compound; space group; case; theory; remark; result
polar orthorhombic (Pca21) HfO₂ with Y on 12.5% of the cation sites and compensating vacancies on 3.12% of the O sites; -; polar-phase (001) in-plane lattice, ε∥ = +2%, this phase in its lowest-energy epitaxial orientation, single quasirandom Hf₂₈Y₄O₆₂ supercell; r2SCAN+rVV10; -; "effective coordination number (ECN) of Y 6.7; mean Y bond length 2.300 angstrom; effective coordination number (ECN) of Hf 6.4; mean Hf bond length 2.130 angstrom; effective coordination number (ECN) of O 3.3; mean O bond length 2.143 angstrom"
bare monoclinic HfO2(001); -; "surface O atom (bonded to 2 Hf, and to Ru of the adsorbate; level with the adsorbate-free surface's top heavy atom) beside intact adsorbed Ru(EtCp)2, coverage 0.95 per nm²"; HSE06 ΔSCF on r2SCAN+rVV10 geometries; "its lab check passed, but had no case like this; the surface is metastable, as it has a lower form; partly dissociated, with a bond stretched by over 18%; a bond of the surface opens"; "O 1s BE (vs. E_vac of the adsorbate-free surface, one-point calibration to experiment) 535.64 eV; binding energy offset of the oxygen 1s photoemission peak from the substrate's own peak -0.40 eV"
a-In–Ga–Zn–O with cation ratio In:Ga:Zn = 2:3:1; -; "In atom (bonded to 5 O; 3.43 Å from the defect) at interstitial H (charge -1; as a hydroxyl; nearest metals Ga at 2.5 Å, In at 2.7 Å, In at 2.8 Å, In at 3.0 Å and Ga at 3.0 Å)"; DFT (r2SCAN); "not checked against measurements; a learned potential made the glass; it may ionize in a larger cell; metals trap two of the electrons, and in HSE06 such forms are almost never as stable as charge +1; without the cell's charged background, about 0.2 eV higher per unit of positive charge; with the core hole its sign may differ"; "initial-state In 1s binding energy relative to the average for indium in the defect-free film 0.07 eV; initial-state chemical shift of the In 1s XPS binding energy from the same atom's defect-free value 0.14 eV"
GaEt3 adsorbed on fluorinated bixbyite Y2O3(111), with 3.1 bridging F per nm²; -; not dissociated, surface concentration 0.52E14 cm-2; RPBE-D3//r2SCAN+rVV10; not checked against measurements; adsorption energy (negative if bound) -1.44 eV
GaN (gallium mononitride); -; scandium-beryllium pair (Sc_Ga–Beᵢ), minimum-energy configuration at every charge state; hybrid DFT (HSE06); not checked against measurements; "formation energy relative to the unstrained crystal at -1.5% hydrostatic volume strain, charge +2, Fermi energy at the valence band edge 228 meV; formation energy relative to the unstrained crystal at +1.5% hydrostatic volume strain, charge +2, Fermi energy at the valence band edge -222 meV; ΔE_form (-2% biaxial strain, (001) plane, q = +2, EF at VBM) 553 meV; ΔE_form (+2% biaxial strain, (001) plane, q = +2, EF at VBM) -274 meV; strain-induced shift in formation energy for the lowest-energy defect orientation, uniaxial stress along [100], -1% strain, q = +2, EF = E_VBM 147 meV; strain-induced shift in formation energy for the lowest-energy defect orientation, uniaxial stress along [100], +1% strain, q = +2, EF = E_VBM -31 meV"
adsorbate-free Co (0001) facet; -; "surface Co atom (bonded to 9 Co, and to I of the adsorbate; 0.1 Å above the adsorbate-free surface's top heavy atom; one of 2 alike) beside intact adsorbed EtI, adsorbed at a surface density of 1.19 × 10¹⁴ per cm²"; RPBE ΔSCF on r2SCAN+rVV10 geometries; "its lab check passed, but had no case like this; its calibration, in a metal, may not carry over; at best metastable, as a reacted form is lower; about the mean of a spin-split line"; EB(Co 2p3/2) (EF = 0, calibrated to one experimental line) 778.12 eV
(001)-oriented anatase TiO₂ after surface hydroxylation (4.7 × 10¹⁴ terminal OH groups/cm²); -; "N atom (in C2H8N, which has no bond to the surface; bonded to 2 H and 2 C; donating 2 H bonds to O) of reacted HNMe2 (turned into C2H8N (with H from the slab, with no bond to the surface)), adsorbed at a surface density of 0.78 × 10¹⁴ per cm²"; HSE06 ΔSCF on r2SCAN+rVV10 geometries; "the real surface's full reconstruction is left out; other products may be lower"; N 1s BE (vs. E_vac of the adsorbate-free surface, one-point calibration to experiment) 407.21 eV
α-cristobalite SiO₂(101) with 4.9 Q3 silanols (single Si-OH) per nm²; -; "reaction O-SbCl2* + H2S → O-SbCl(SH)* + HCl (co-reactant's ligand exchange; following O-H* + SbCl3 → O-SbCl2* + HCl; the grafted Sb is bonded to one O of the surface), in-plane supercell area 1.63 nm²"; rev-vdW-DF2//r2SCAN+rVV10; not checked against measurements; "ΔE_ads before reaction (negative if bound) -0.44 eV; ΔE_rxn from the separated reactants to the separated products 0.30 eV; overall reaction energy at the best site found, separated reactants to separated products 0.19 eV; reaction energy excluding product desorption (separated reactants to adsorbed products) 0.00 eV; E_des of the gaseous product 0.31 eV"
BAs (boron monoarsenide); F4̄3m; O on As's site at the As core of the 30° Shockley partial, Burgers vector 1/6⟨112⟩, line along ⟨110⟩, glide plane (111), core structure: glide set, with its core atoms paired along the line, one defect per 13.5 Å of line; HSE06 on r2SCAN geometries; "not checked against measurements; an electronic state is unsure"; "thermodynamically stable defect charge state at the core, midgap Fermi level -1 e; ground-state charge of the defect in bulk material away from the dislocation, EF at the middle of the band gap 0.00 e; (+1/0) transition level above the bulk valence band maximum for the defect in bulk material 0.44 eV; (0/-1) transition level above the bulk valence band maximum for the defect in bulk material 0.98 eV"
Ru(tmm)(CO)3 adsorbed on Ru(10-15) precovered with 2.4 tmm per nm²; -; 1.69 nm² cell, tmm: trimethylenemethane; optB88-vdW//rev-vdW-DF2; "the same calculation in rev-vdW-DF2 missed its lab check on clean surfaces; a ligand is bound by another atom than usual"; adsorption energy E_ads (negative = bound) -2.95 eV
diamond(111), with one H on each top C atom, after adsorbing 9.1 O per nm²; -; reaction 1/2 O2(g) → O(surface), 0.88 nm² slab cell; HSE06//r2SCAN+rVV10; r2SCAN+rVV10 missed its lab check on metals; "mean differential reaction energy over the range from zero to this coverage -1.72 eV; ΔEr averaged over the coverage interval starting at 2.3 nm⁻² and ending at this coverage -1.76 eV"
the reaction AlH* → Al* + H* on Al/Ru-terminated RuAl(110); -; -; r2SCAN+rVV10//rev-vdW-DF2; "the same calculation in rev-vdW-DF2 missed its lab check; the slab's lower magnetic state isn't used"; intrinsic activation energy of the surface step, from the adsorbed reactant 0.02 eV
the aqueous oxidation of the Si-Ge bond of SiH(GeH3)(OH)-GeH3 (a cluster model of SiGe) by H2O2 with HF; -; 3 further explicit waters, etchant at 1 mol/L, its parts already together, multistep oxidation; ωB97M-V/SMD//B3LYP-D4; "this method missed its lab check; the change with temperature is unreliable; ωB97M-V's barriers for Ge and SiGe are far above those from measured etch rates"; "Gibbs free energy barrier at 80 °C (largest rise from the reactants or any preceding minimum) 95.9 kJ mol⁻¹; decadic logarithm of the Eyring–Polanyi rate per bond in s⁻¹ at 80 °C with the pre-formed etchant complex at 1 mol dm⁻³ -1.3"
CdTe (cadmium(II) telluride); -; osmium atom occupying a cadmium lattice site (OsCd), μ_tot(q = +1) = 1 μB, μ_tot(q = 0) = 2 μB; DD-r2SCAN; "the spin is unsure; such values missed their lab check"; "Franck–Condon relaxation energy in charge state +1 after a vertical transition from charge state 0 0.27 eV; Huang-Rhys parameter for charge state +1, from the relaxed geometry of charge state 0 41; ħω_eff, charge state q = +1, along the +1/0 configuration coordinate 6 meV; Franck–Condon relaxation energy in charge state 0 after a vertical transition from charge state +1 0.25 eV; Huang-Rhys parameter for charge state 0, from the relaxed geometry of charge state +1 37; ħω_eff, charge state q = 0, along the +1/0 configuration coordinate 6 meV"
non-crystalline HfSiO₄; -; reaction Si-O + CH3OH → Si-OCH3 + H-O of one molecule with one Si-O bond, at a representative 1.66 Å Si–O bond, with the attacked Si coordinated by 4 O, and the leaving O by 1 Si and 2 Hf at 100° and 101° to that bond; rev-vdW-DF2 on r2SCAN+rVV10 geometries; "the same calculation in r2SCAN+rVV10 missed its lab check on reaction energies; a learned potential made the glass; other bonds change too; the search is unsure in glasses with a metal"; energy of reaction from the separated gas molecule and glass, negative when energetically favored 0.95 eV
amorphous oxide of In and Zn in the atomic ratio 1:2; -; "O atom (bonded to 2 In and 2 Zn; 3.06 Å from the defect) at an O vacancy (charge 0; the missing O was bonded to 1 In and 2 Zn; nearest metals Zn at 1.6 Å, Zn at 1.6 Å, In at 1.9 Å, Zn at 3.3 Å and Zn at 3.4 Å)"; LAK on r2SCAN geometries; "such values missed their lab check; a learned potential made the glass"; ¹⁷O quadrupolar coupling constant C_Q -2.18 MHz